First-principles data

## CFO* → CO* + F* on Ir(211)
rev-vdW-DF2 results
remark: the saddle is mainly another motion than the bond's breaking
C-F distance in the transition state (breaking bond): 1.42 Å
magnitude of the transition state's imaginary frequency (rigid slab): 56 cm-1
net Bader charge on the adsorbate in the transition state: -0.36 e
zero-point correction to the forward barrier: -0.03 eV

## O in place of one Si atom 5.1 Å below the Si/Ti-terminated Ti5Si3(0001) surface, O relaxes off the site
rev-vdW-DF2 results
height of O above the clean surface's top atoms: -5.69 Å
displacement of O from the lattice site: 0.95 Å
distance from O to the nearest Ti: 2.00 Å
Bader charge of O: -1.31 e
largest displacement of a host atom: 0.22 Å

## reaction AlCpCl* → Al(Cp)* + Cl* on Al-terminated θ-CuAl2(001)
optB88-vdW//rev-vdW-DF2 results
remark: the same calculation in rev-vdW-DF2 missed its lab check
activation barrier from the adsorbed reactant: 0.55 eV

## BC* on Si-terminated NbSi2(10-12)
RPBE//rev-vdW-DF2 results
remark: the same calculation in rev-vdW-DF2 missed its lab check
formation energy (against BH3(g), CH4(g) and H2(g)): 0.73 eV

## an O dangling bond (backed by two Hf) near the interface of amorphous HfO2 on monolayer MoS2, 1.2 Å into the amorphous HfO2 from interface 1, Fermi level at the VBM of monolayer MoS2, against H2 molecules
r2SCAN+rVV10 results
remark: one site in one model; not checked against measurements
formation energy from the H-passivated site (charge -1): 2.54 eV

## a regular O atom near the interface of HfO2/SiO2 on Si(001), 2.2 Å into the amorphous SiO2 from interface 4, the lower (001) face of Si against SiO2, total charge +1, reaction: H in a bond of the channel → H on the interface's O
r²SCAN results
remark: one path at one site in one model; only H's modes are counted; not checked against measurements
zero-point correction to the forward barrier (with hydrogen): -0.093 eV
zero-point correction to the forward barrier (with deuterium): -0.066 eV
zero-point correction to the reverse barrier (with hydrogen): -0.195 eV
zero-point correction to the reverse barrier (with deuterium): -0.138 eV
zero-point correction to the reaction energy (with hydrogen): 0.102 eV
zero-point correction to the reaction energy (with deuterium): 0.072 eV

## Y substituting for Hf paired with an O vacancy at the 180° domain wall on (100) in polar orthorhombic (Pca2₁) HfO2, with the tetragonal pattern reversed and the polar layers in register, charge +1, defect at (0, 0, 0) and (0.25, -0.25, 0.25) of the non-polar parent's cell, 3-fold O site, one defect per 51 Å² of wall
r2SCAN on r2SCAN+rVV10 geometries results
remark: not checked against measurements; the defect changes its form as the wall passes; a layer can be half reversed, so the wall's places are only nominal; the wall slides freely from some places; the wall is held partway through a step, so it depends on the defects' spacing; uncorrected for its images' field, which can attract the wall
binding energy to the wall (positive if they attract): 1.412 eV

## RhO(acac)* → Rh(acac)* + O* on the Rh(111) surface, acac: acetylacetonate
RPBE//rev-vdW-DF2 results
activation barrier from the adsorbed reactant: 0.49 eV

## a-Si3N4 surface bearing 4.3 NH2 groups and 4.3 NH groups per nm², H2 adsorbed on a full inhibitor layer of methanesulfonic acid (bound by MeSO3H + NH2* → CH3SO3* + NH3; 3.4 per nm²), lateral cell area: 1.16 nm²
ωB97M-V//r2SCAN+rVV10 results
remark: r2SCAN+rVV10 missed its lab check on layers' densities and losses; one patch of a glass that a learned potential made; the slab has a lower form
molecular adsorption energy (negative if bound): -0.07 eV

## the gas-phase ligand exchange BBr3 + AlH(CH3)2 → BHBr2 + Al(CH3)2Br
CCSD(T)//ωB97X-D3(BJ) results
remark: not checked against measurements
reaction enthalpy at 298 K: -109.9 kJ/mol

## gaseous Se(OH), name: hydroxoselenium
ωB97M-V//ωB97X-D3(BJ) results
Se 4p share of the orbital emptied by vertical ionization: 93 %
O 2p share of the orbital emptied by vertical ionization: 5 %
root-mean-square radius of the orbital emptied by vertical ionization: 1.4 Å

## Si(100)(2×1) saturated with one OH/H pair per dimer (all OH on one side of the row), reaction Si-H* + MoO2Cl2 → Si-(MoO2Cl2·H)*, lateral cell area 1.18 nm², under 10 Pa of gas
transition-state theory on rev-vdW-DF2//r2SCAN+rVV10 results
remark: this method missed its lab check on sticking probabilities; with estimated vibrations
log10 of the rate constant of the reaction from the adsorbed state in s⁻¹ (250 °C): 4.5

## dissociative electron attachment to gas-phase InFCl2 yielding Cl⁻ and InFCl
ωB97M-V//ωB97X-D3(BJ) results
remark: not checked against measurements
thermochemical threshold energy at 0 K: 0.07 eV

## initially bare Al(100), after adsorbing 6.3 H per nm², 1.27 nm² cell
RPBE//r2SCAN+rVV10 results
remark: r2SCAN+rVV10 missed its lab check on level shifts
work function: 4.15 eV
change in work function from the unmodified surface: -0.08 eV

## the gas-phase protolysis NbF5 + CH3CH(CH3)OH → Nb(CH3CH(CH3)O)F4 + HF
PW6B95-D3(BJ)//ωB97X-D3(BJ) results
remark: the same calculation in ωB97M-V missed its lab check on transition metals' reaction enthalpies
reaction enthalpy at 298 K: -7.4 kJ/mol

## methylated amorphous SiO2 (a model of SiOCH), with 2.8 Si-CH3 and 1.4 OH per nm², reaction O-H* + SiH4 → O-SiH3* + H2, 1.45 nm² cell, gas at 10 Pa
transition-state theory on optB88-vdW//r2SCAN+rVV10 results
remark: r2SCAN+rVV10 missed its lab check on sticking probabilities; one patch of a glass that a learned potential made; the slab may have a lower form
log10 of the net rate per site in s⁻¹, ignoring competing reactions (150 °C): -13.3
log10 of the net rate per site in s⁻¹, ignoring competing reactions (250 °C): -10.4
log10 of the net rate per site in s⁻¹, ignoring competing reactions (350 °C): -8.4
log10 of the net rate per site in s⁻¹, ignoring competing reactions (450 °C): -7.0

## alpha-Al2O3 (R-3c), Ge on Al's site next to a vacancy of Al, charge +1, spin 3/2, about C3 symmetry, nucleus: Al with 6 O at 1.84 to 1.99 Å, 1.87 Å from the atom with the most spin, mean of 3 alike
HSE results
remark: a state with opposed spins is lower; the ground state is unsure
quadrupole coupling eQVzz/h of ²⁷Al: -2.04 MHz
field-gradient asymmetry η: 0.36
net spin on the atom (in its Voronoi cell): -0.005 electrons
net s spin on the atom (in its PAW sphere): -0.002 electrons
net p spin on the atom (in its PAW sphere): -0.004 electrons

## rutile (titanium dioxide), O monovacancy, charge 0, spin 1, about C1 symmetry, nucleus: O with 3 Ti at 1.88 to 1.98 Å, 5.8 Å from the atom with the most spin
r2SCAN on HSE06 geometries results
net spin on the atom (in its Voronoi cell): 0.013 electrons

## wurtzite AlN (P63mc), Zr on Al's site next to a vacancy of N, in its lowest form at each charge
HSE results
remark: not checked against measurements
lowest principal value of the elastic dipole (positive if it expands the crystal) (charge +1, Fermi level at the valence band top): 3.2 eV
middle principal value of the elastic dipole (positive if it expands the crystal) (charge +1, Fermi level at the valence band top): 6.4 eV
highest principal value of the elastic dipole (positive if it expands the crystal) (charge +1, Fermi level at the valence band top): 11.7 eV

## amorphous InGaZnO4 (cooled at 270 K/ps), In atom (bonded to 6 O; to 5 O without the defect; 3.25 Å from the defect) at interstitial H (charge +1; as a hydroxyl; nearest metals Ga at 2.4 Å, Zn at 2.4 Å, Zn at 2.6 Å, Zn at 2.9 Å and Zn at 3.2 Å)
LAK on r2SCAN geometries results
remark: such values missed their lab check, which had only other elements; a learned potential made the glass
quadrupole coupling C_Q of ¹¹⁵In: 155 MHz

## crystalline silicon (Fd-3m) with 9.2×10²⁰ cm⁻³ of tellurium impurities occupying 1.85% of the lattice sites, periodic neutral impurities, r2SCAN lattice of the undoped host, spin-orbit coupling neglected
LAK on r2SCAN geometries results
remark: not checked against measurements
spectral weight kept by the unfolded band (at the Fermi surface): 67 %
share of the band on Te (at the Fermi surface): 15 %
share of the band on the replaced atom before doping (at the Fermi surface): 1.9 %

## SiH2Cl2 adsorption on fluorinated bixbyite In2O3(111), bridging F coverage 3.4 nm⁻², adsorbed without dissociation, 0.56/nm²
ωB97M-V//r2SCAN+rVV10 results
remark: not checked against measurements; partly dissociated, with a bond stretched by over 18%; at best metastable, as a reacted form is lower in r2SCAN+rVV10; a bond of the surface opens
adsorption energy (negative if bound): -1.47 eV

## formation of PtH(CH2CHCH2)2I from Pt(CH2CHCH2)2 and HI by gas-phase oxidative addition
transition-state theory with Eckart tunneling on r2SCAN-D4//ωB97X-D3(BJ) results
remark: the same calculation in ωB97M-V missed its lab check on rates; may be far slower at low pressure
log10 of the rate constant in cm³ molecule⁻¹ s⁻¹ (100 °C, high-pressure limit): -14.5
log10 of the rate constant in cm³ molecule⁻¹ s⁻¹ (200 °C, high-pressure limit): -14.2
log10 of the rate constant in cm³ molecule⁻¹ s⁻¹ (300 °C, high-pressure limit): -14.0
log10 of the rate constant in cm³ molecule⁻¹ s⁻¹ (400 °C, high-pressure limit): -13.9

## Si in place of one Cu atom 3.7 Å below the Cu(110) surface
rev-vdW-DF2 results
remark: this method missed its lab check on pure metals
substitution energy (Si taken from solid Si, Cu returned to solid Cu): -0.20 eV

## dissociation step *Mo(CO)2(NO) → *Mo(CO)2 + *NO on the (110) facet of Mo
rev-vdW-DF2 results
remark: this method missed its lab check; the barrier may be far too high, as the path may not begin at the reactant's lowest pose; no saddle, as the path falls straight to the products
energy of the proposed path's top above the adsorbed reactant: 0.47 eV

## reaction of Al(CH3)3 with HCl to form Al(CH3)2Cl and CH4 in the gas phase
PBE0-D3(BJ)//ωB97X-D3(BJ) results
remark: the same calculation in ωB97M-V missed its lab check on activation energies
activation enthalpy at 298 K (from separated reactants, singlet path): -17.0 kJ/mol

## gas-phase protolysis Al(CH3CH(CH3)O)(CH3)2 + HCOOH → Al(CH3CH(CH3)O)(HCOO)(CH3) + CH4
transition-state theory with Eckart tunneling on r2SCAN-D4//ωB97X-D3(BJ) results
remark: the same calculation in ωB97M-V missed its lab check on rates; overstated, as the saddle lies below the reactants
log10 of the rate constant in cm³ molecule⁻¹ s⁻¹ (100 °C, high-pressure limit): -9.4
log10 of the rate constant in cm³ molecule⁻¹ s⁻¹ (200 °C, high-pressure limit): -9.4
log10 of the rate constant in cm³ molecule⁻¹ s⁻¹ (300 °C, high-pressure limit): -9.5
log10 of the rate constant in cm³ molecule⁻¹ s⁻¹ (400 °C, high-pressure limit): -10.0

## single oxygen vacancy with an added NH unit near the amorphous SiO2/amorphous InGaZnO4 heterointerface, 1.3 Å deep in a-InGaZnO4, measured from interface 1
r²SCAN results
remark: one site in one model; a lower structure may be missing; the passivant doesn't stay bonded at the defect; includes a wider rearrangement of the stack; not checked against measurements
binding energy (positive if bound) relative to a free NH radical (charge +2 before and after): 1.74 eV
binding energy (positive if bound) relative to a free NH radical (Fermi level at the VBM of amorphous InGaZnO4): 2.01 eV

## process SbO(g) + e⁻ → Sb(g) + O⁺(g) + 2e⁻
ωB97M-V//ωB97X-D3(BJ) results
remark: not checked against measurements
thermochemical threshold energy at 0 K: 17.88 eV

## the intermediate in the aqueous cleavage of the Si-Si bond of Si(SiH3)(OH)2-SiH3 (a cluster model of silicon) by HF with HCl, 3 further explicit waters, etchant at 1 mol/L, its parts already together, associative path; at this point: adduct
B3LYP-D4/C-PCM results
Si-Si distance (bond to the leaving group): 2.456 Å
Si-F distance (new bond): 1.777 Å
angle between the new bond and the bond to the leaving group: 178 degrees

## SiH3OCH(CH3)2 adsorbed on Si-terminated C54-TiSi2(111)
optB88-vdW//rev-vdW-DF2 results
remark: the same calculation in rev-vdW-DF2 missed its lab check on binding energies
harmonic free energy of adsorption at 10 Pa (200 °C): 0.60 eV
harmonic free energy of adsorption at 10 Pa (300 °C): 0.87 eV
harmonic free energy of adsorption at 10 Pa (400 °C): 1.13 eV

## the gas-phase dissociation SnH3(NCO)⁺ → SnH2(NCO) + H⁺
ωB97M-V//ωB97X-D3(BJ) results
remark: not checked against measurements
dissociation energy at 0 K: 6.52 eV